Simulation summary

PBEsol ΔSCF on r²SCAN geometries run on monoclinic zirconia, Hf on the Zr site complexed with F on the O site, charge +1, on the O site with 3 Zr at 2.05 to 2.16 Å, atom: F with 1 Hf at 2.15 Å, 2 Zr at 2.21 to 2.31 Å and 6 O at 2.51 to 2.78 Å, part of the defect (remark: such values missed their lab check, which had only other elements) finished: F 1s core-level shift with respect to F_O in the +1 charge state = 0.02 eV
PBEsol ΔSCF on r²SCAN+rVV10 geometries run on Cu(111) (clean surface), F atom (bonded to I, and to Cu of the surface; F-I 2.13 Å, F-surface Cu 2.12 Å; one of 2 alike) of intact adsorbed IF5, surface coverage 1.14 nm⁻² (remark: not checked against measurements; partly dissociated, with a bond stretched by over 18%) finished: ΔEB(F 1s) + Φ(adsorbate-free surface), relative to the average over 5 F bonded to I in gaseous IF5 = -4.78 eV
r²SCAN ΔSCF on r²SCAN+rVV10 geometries run on bare β-Si3N4 (0001) surface, F atom (in C4F5; bonded to C, and to Si of the surface) of reacted octafluorocyclobutane (split into C4F5 (on N and Si) and 3 × F (on Si)), surface coverage 0.67 nm⁻² (remark: not checked against measurements; the surface is metastable, as it has a lower form; other products may be lower) finished: EB(F 1s) − EB(F 1s, F bonded to C in C4F8 gas) = -1.18 eV, initial-state term of ΔEB(F 1s) relative to F attached to C in C4F8 gas = 1.12 eV, screening contribution to the F 1s binding energy shift with respect to F bound to C in gaseous C4F8 = -2.30 eV
HSE06 ΔSCF on r²SCAN+rVV10 geometries run on Si(111), with one Cl on each top Si atom, F atom (bonded to Si of the surface; F-surface Si 1.64 Å) of reacted F2 (split into 2 × F (on Si)), coverage 0.87 per nm² (remark: not checked against measurements; other products may be lower) finished: F 1s core-electron binding energy shift (ΔCEBE) relative to F bound to F in an isolated F2 molecule = -5.20 eV
RPBE ΔSCF on r²SCAN+rVV10 geometries run on bare TiN(100), F atom (bonded to Ti of the surface) of reacted CF (split into C (on N and Ti) and F (on Ti)), coverage 0.86 per nm² (remark: not checked against measurements; other products may be lower) finished: F 1s binding energy shift relative to F bonded to H in gas-phase HF (work function of the adsorbate-free surface added) = -7.78 eV
all-electron r²SCAN ΔSCF on r²SCAN+rVV10 geometries run on gaseous sulfur tetrafluoride (SF4), F atom (bonded to S; F-S 1.66 Å; one of 2 alike), isolated, in vacuum finished: EB(F 1s) − EB(F 1s, F bonded to H in HF gas) = -1.54 eV
HSE06 ΔSCF on r²SCAN+rVV10 geometries run on bare bixbyite In2O3(111), F atom (in F5Mo; bonded to Mo, and to In of the surface; F-Mo 2.07 Å, F-surface In 2.17 Å) of reacted MoF6 (split into F5MoO (with O from the slab, on In) and F (on In)), coverage 0.56 per nm² (remark: not checked against measurements; other products may be lower) finished: EB(F 1s) − EB(F 1s, F bonded to Mo in MoF6 gas) = -3.06 eV
r²SCAN ΔSCF on r²SCAN+rVV10 geometries run on Al(111) (clean surface), F atom (in F4Mo; bonded to Mo) of reacted MoF6 (split into F4Mo (on Al) and 2 × F (on Al)), surface coverage 0.91 nm⁻² (remark: not checked against measurements; other products may be lower) finished: F 1s binding energy shift relative to F bonded to Mo in gas-phase MoF6 (work function of the adsorbate-free surface added) = -5.35 eV, F 1s BE shift, initial-state part (adsorbate-free surface WF added, reference: F bonded to Mo in gas-phase MoF6) = -2.31 eV, electronic relaxation part of the work-function-corrected fluorine 1s XPS shift vs. F attached to Mo in MoF6 vapour (Φ of the adsorbate-free surface added) = -3.04 eV
r²SCAN ΔSCF on r²SCAN+rVV10 geometries run on amorphous Al2O3 with 7.2 F per nm², F atom (bonded to C; F-C 1.30 Å; one of 4 alike) of intact adsorbed hexafluorobutadiene, coverage 0.90 per nm² (remark: not checked against measurements; one small patch, and a learned potential made the glass; the surface is metastable, as it has a lower form) finished: ΔBE F 1s vs. gaseous C4F6 reference (F bonded to C, r(F–C) 1.31 Å) = 0.07 eV, initial-state part of the F 1s shift (relative to F bonded to C in gaseous C4F6, F-C 1.31 Å) = 0.93 eV, final-state (screening) part of the F 1s shift (relative to F bonded to C in gaseous C4F6, F-C 1.31 Å) = -0.86 eV
r²SCAN ΔSCF run on 4H-silicon carbide, F interstitial complexed with Al on the Si site, 4H polytype, charge 0, on the Si site with 4 C at 1.88 to 1.89 Å, atom: F with 1 C at 1.46 Å and 1 Al at 1.72 Å, part of the defect (remark: such values missed their lab check, which had only other elements) finished: F 1s core-level shift with respect to F_C in the +1 charge state = -0.46 eV, initial-state component of the F 1s XPS chemical shift, referenced to fluorine substituting for carbon in the +1 charge state = -0.54 eV, final-state component of the F 1s CLS (vs. F_C with q = +1) = 0.08 eV
PBEsol ΔSCF on r²SCAN+rVV10 geometries run on Mo(110) (clean surface), F atom (bonded to Si) of intact adsorbed SiF2, surface coverage 0.89 nm⁻² (remark: not checked against measurements) finished: F 1s binding energy shift relative to F bonded to Si in gas-phase SiF2 (work function of the adsorbate-free surface added) = -3.07 eV
HSE06 ΔSCF on r²SCAN+rVV10 geometries run on clean wurtzite ZnO(10-10), F atom (in ClF2; bonded to Cl) of reacted ClF3 (split into ClF2 (on O and Zn) and F (on Zn)), surface coverage 0.75 nm⁻² (remark: not checked against measurements; other products may be lower; less sure, as electrons probably drifted into a level that the hole pulls down) finished: F 1s binding energy shift with respect to the mean F bonded to Cl in the free ClF3 molecule (3 atoms) = -2.69 eV
HSE06 ΔSCF on r²SCAN+rVV10 geometries run on In0.5Ga0.5As(110) (clean surface), F atom (bonded to Ga of the surface) of reacted SF6 (split into F3S (with no bond to the surface), F (on In), F (on As) and F (on Ga)), surface coverage 0.69 nm⁻² (remark: not checked against measurements; the alloy is an ordered stand-in; other products may be lower) finished: EB(F 1s) − EB(F 1s, F bonded to S in SF6 gas) = -6.01 eV
RPBE ΔSCF on r²SCAN+rVV10 geometries run on Ti(0001) (clean surface), F atom (bonded to 3 Ti of the surface; one of 2 alike) of reacted hexafluoroacetylacetone (enol) (split into C5HF4O2 (on Ti), 2 × F (on Ti) and H (on Ti)), surface coverage 0.84 nm⁻² (remark: not checked against measurements; other products may be lower) finished: core-level F 1s binding-energy shift (relative to F bonded to C in gaseous Hhfac, a mean over 6 such atoms, after adding the adsorbate-free surface's work function) = -4.23 eV
r²SCAN ΔSCF on r²SCAN+rVV10 geometries run on bare GaN(10-10), F atom (in F3S; bonded to S; F-S 1.56 Å; one of 2 alike) of reacted SF6 (split into F3S (on N), F (on N) and 2 × F (on Ga)), coverage 1.01 per nm² (remark: not checked against measurements; other products may be lower; less sure, as electrons probably drifted into a level that the hole pulls down) finished: EB(F 1s) − EB(F 1s, F bonded to S in SF6 gas) = -2.69 eV, screening contribution to the F 1s binding energy shift with respect to F bound to S in gaseous SF6 = -2.42 eV
r²SCAN ΔSCF on r²SCAN+rVV10 geometries run on W(110) (clean surface), F atom (in CF; bonded to C) of reacted CF3 (split into CF (on W) and 2 × F (on W)), surface coverage 0.88 nm⁻² (remark: not checked against measurements; other products may be lower) finished: F 1s binding energy shift relative to F bonded to H in gas-phase HF (work function of the adsorbate-free surface added) = -4.31 eV, F 1s BE shift, initial-state part (adsorbate-free surface WF added, reference: F bonded to H in gas-phase HF) = 0.77 eV, electronic relaxation part of the work-function-corrected fluorine 1s XPS shift vs. F attached to H in HF vapour (Φ of the adsorbate-free surface added) = -5.08 eV
r²SCAN ΔSCF on r²SCAN+rVV10 geometries run on TiSi2(001) (Strukturbericht C54, clean surface), F atom (bonded to Ti of the surface; one of 3 alike) of reacted SF4 (split into S (on Si and Ti), 3 × F (on Ti) and F (on Si and Ti)), surface coverage 0.64 nm⁻² (remark: not checked against measurements; the thin slab distorts; the surface is metastable, as it has a lower form; other products may be lower) finished: ΔEB(F 1s) + Φ(adsorbate-free surface), relative to the average over 4 F bonded to S in gaseous SF4 = -6.48 eV, initial-state part of the F 1s shift (relative to F bonded to S in gaseous SF4, a mean over 4 such atoms, after adding the adsorbate-free surface's work function) = -3.08 eV, final-state (screening) part of the F 1s shift (relative to F bonded to S in gaseous SF4, a mean over 4 such atoms, after adding the adsorbate-free surface's work function) = -3.40 eV
r²SCAN ΔSCF on r²SCAN+rVV10 geometries run on AlN(0001) with 75% NH2 and 25% NH3 on the top-layer Al sites, F atom (in HF; bonded to H; accepting 2 H bonds from N, donating an H bond to N) of reacted ClF3 (split into ClF2 (with no bond to the surface) and F (on H)), surface coverage 1.00 nm⁻² (remark: not checked against measurements; the slab has an unscreened polarization field; other products may be lower) finished: F 1s binding energy shift with respect to the mean F bonded to Cl in the free ClF3 molecule (3 atoms) = -5.69 eV, initial-state term of the F 1s core-level binding-energy shift relative to F with an Cl neighbour in gaseous ClF3, averaged over 3 such atoms = -4.84 eV, screening contribution to the F 1s CLS with respect to F bonded to Cl in ClF3(g), averaged over 3 such reference atoms = -0.85 eV
r²SCAN ΔSCF on r²SCAN+rVV10 geometries run on clean c-TaN(100) with a distorted structure, F atom (bonded to C; one of 3 alike) of intact adsorbed CF3COOH, surface coverage 0.65 nm⁻² (remark: not checked against measurements; the thin slab distorts; the surface is metastable, as it has a lower form; the slab is probably too thin, so it may be 0.4 eV off) finished: F 1s binding energy shift relative to F bonded to C in gas-phase CF3COOH (work function of the adsorbate-free surface added) = -3.16 eV, F 1s BE shift, initial-state part (adsorbate-free surface WF added, reference: F bonded to C in gas-phase CF3COOH) = -1.25 eV, electronic relaxation part of the work-function-corrected fluorine 1s XPS shift vs. F attached to C in CF3COOH vapour (Φ of the adsorbate-free surface added) = -1.91 eV
HSE06 ΔSCF on r²SCAN+rVV10 geometries run on bare anatase TiO2(101), F atom (in F3Si; bonded to Si; one of 2 alike) of reacted SiF4 (split into F3Si (on O and Ti) and F (on Ti)), coverage 0.86 per nm² (remark: not checked against measurements; other products may be lower) finished: EB(F 1s) − EB(F 1s, F bonded to Si in SiF4 gas) = -2.04 eV
PBEsol ΔSCF on r²SCAN+rVV10 geometries run on Ir(111), with a quarter layer of O in fcc hollows (2×2), F atom (bonded to Ti, and to Ir of the surface; F-Ti 2.08 Å, F-surface Ir 2.06 Å) of intact adsorbed TiF4, coverage 0.98 per nm² (remark: not checked against measurements; partly dissociated, with a bond stretched by over 18%; a bond of the surface opens) finished: F 1s binding energy shift relative to F bonded to Ti in gas-phase TiF4 (work function of the adsorbate-free surface added) = -3.80 eV
HSE06 ΔSCF on r²SCAN+rVV10 geometries run on bare monoclinic HfO2(-111), F atom (in C4F5; bonded to C, and to Hf of the surface) of reacted hexafluorobutadiene (split into C4F5 (on Hf and O) and F (on Hf)), coverage 0.76 per nm² (remark: not checked against measurements; other products may be lower) finished: ΔBE F 1s vs. gaseous C4F6 reference (F bonded to C, r(F–C) 1.35 Å) = -0.79 eV
RPBE ΔSCF on r²SCAN+rVV10 geometries run on Pt(111) (clean surface), F atom (bonded to Pt of the surface) of the adsorbed product of the step WF6 → WF5* + F*, surface coverage 0.94 nm⁻² (remark: not checked against measurements; the program warned about the relaxation's electronic state; the product may have lower forms) finished: F 1s binding energy shift relative to F bonded to W in gas-phase WF6 (work function of the adsorbate-free surface added) = -6.20 eV
r²SCAN ΔSCF run on cubic Y2O3 in Ia-3, F on O's site next to Si on Y's site, charge +2, on the Y site with 6 O at 2.25 to 2.33 Å, atom: F with 3 Y at 2.25 to 2.30 Å and 3 O at 2.75 to 2.81 Å, part of the defect (remark: such values missed their lab check, which had only other elements) finished: F 1s core-level shift with respect to F_O in the +1 charge state = -0.26 eV, initial-state component of the F 1s XPS chemical shift, referenced to fluorine substituting for oxygen in the +1 charge state = -0.29 eV, final-state component of the F 1s CLS (vs. F_O with q = +1) = 0.03 eV
all-electron r²SCAN ΔSCF on r²SCAN+rVV10 geometries run on gaseous tetrafluorooxotungsten (WOF4), F atom (bonded to W; one of 4 alike), isolated, in vacuum (remark: its lab check passed, but lacked some of these elements) finished: EB(F 1s) − EB(F 1s, F bonded to H in HF gas) = -1.14 eV
PBEsol ΔSCF on r²SCAN geometries run on bixbyite scandium oxide, F on the O site complexed with Al on the Sc site, charge -1, on the Sc site with 6 O at 2.12 Å, atom: F with 1 Al at 1.94 Å, 3 Sc at 2.19 to 2.32 Å and 1 O at 2.49 Å, part of the defect (remark: such values missed their lab check, which had only other elements) finished: F 1s core-level shift with respect to F_O in the +1 charge state = -0.63 eV
PBEsol ΔSCF on r²SCAN+rVV10 geometries run on MgO(100) (clean surface), F atom (bonded to C; F-C 1.32 Å; one of 2 alike) of intact adsorbed hexafluoroacetylacetone (enol), surface coverage 0.71 nm⁻² (remark: not checked against measurements; at best metastable, as a reacted form is lower; a bond of the surface opens) finished: core-level F 1s binding-energy shift (relative to F bonded to C in gaseous Hhfac, F-C 1.35 Å) = -1.34 eV
RPBE ΔSCF on r²SCAN+rVV10 geometries run on Ru(0001), with a quarter layer of O in hcp hollows (2×2), F atom (bonded to C) of intact adsorbed CF2, coverage 0.99 per nm² (remark: not checked against measurements; at best metastable, as a reacted form is lower) finished: F 1s binding energy shift relative to F bonded to C in gas-phase CF2 (work function of the adsorbate-free surface added) = -4.44 eV